r²SCAN gives NaDyS2 (#166) a rms displacement along one axis at 298 K (Na) of 0.130 Å, a rms displacement along one axis at 298 K (Dy) of 0.085 Å and a rms displacement along one axis at 298 K (S) of 0.089 Å.

r²SCAN predicts that trirutile ZnTa2O6 has a rms displacement along one axis (O, 0 K) of 5.4 pm, a rms displacement along one axis (O, 300 K) of 7.5 pm, a rms displacement along one axis (Zn, 0 K) of 4.3 pm, a rms displacement along one axis (Zn, 300 K) of 8.3 pm, a rms displacement along one axis (Ta, 0 K) of 2.8 pm and a rms displacement along one axis (Ta, 300 K) of 6.4 pm.

r2SCAN+U and HSE06 gives ZrVSi2O7 (C2) (remark: signs depend on the cell's orientation) a piezoelectric stress coefficient (e34) of 0.19 C/m² and a piezoelectric stress coefficient (e36) of -0.03 C/m².

r²SCAN predicts that ordered TiGe0.75Si0.25 (#11) has a plasma energy of 2.0 eV, a root mean square Fermi speed of 0.35 ×10⁶ m/s, a coupling weighted logarithmic mean phonon energy of 24 meV, a coupling weighted root mean square phonon energy of 28 meV, a lambda times mean square phonon energy of 90 meV² and a phonon energy below which half of lambda lies of 26 meV.

r²SCAN predicts that MgCdSi2As4 (I-4) has a mean on site force constant (Mg) of 94 N/m, a mean on site force constant (Cd) of 88 N/m, a mean on site force constant (Si) of 205 N/m and a mean on site force constant (As) of 166 N/m.

r²SCAN predicts that Rh2S3 (#60) (T/K = 300) has a median free path (heat carriers) of 110 nm, a median speed (heat carriers) of 3.5 km/s and a median lifetime (heat carriers) of 27 ps.

r2SCAN and HSE06 predicts that CoAl2Cr3S8 (#160) (remark: signs depend on the cell's orientation) has a piezoelectric strain coefficient (d15) of 7.5 pC/N, a piezoelectric strain coefficient (d22) of 0.4 pC/N, a piezoelectric strain coefficient (d31) of -0.1 pC/N and a piezoelectric strain coefficient (d33) of -1.0 pC/N.

HSE predicts that BaZr2O5 (C2/m) has an electronic permittivity of 3.88, a refractive index of 1.97, a birefringence of 0.030, a reflectance below the gap of 0.107 and an electronic polarisability of 14.3 Å³ per formula unit.

r²SCAN predicts that CaGaIrO6 (#163) (T/K = 600) has a frequency below which heat is carried in 100 nm grains (50%) of 60 cm-1 and a frequency below which heat is carried in 100 nm grains (90%) of 181 cm-1.

r²SCAN gives Gd(OH)2Cl (P21/m) a vibrational free energy (50 K) of 136 meV/atom, a vibrational free energy (100 K) of 134 meV/atom, a vibrational free energy (200 K) of 124 meV/atom, a vibrational free energy (298 K) of 108 meV/atom, a vibrational free energy (600 K) of 26 meV/atom and a vibrational free energy (1000 K) of -132 meV/atom.

r²SCAN gives ordered Hg0.5Zn0.5S (#31) an electron Frohlich coupling of 0.598, an electron polaron binding of 16 meV, an electron polaron mass of 0.14 m_e, a hole Frohlich coupling of 1.26, a hole polaron binding of 35 meV and a mean longitudinal polar phonon of 26 meV.

HSE06+SOC predicts that hole carriers in Ba2Ca2BiAsO (#107) has a Seebeck coefficient at 600 K (doping 1e+18 per cm³) of 359 μV/K, a Seebeck coefficient at 600 K (doping 1e+19 per cm³) of 269 μV/K and a Seebeck coefficient at 600 K (doping 1e+20 per cm³) of 99 μV/K.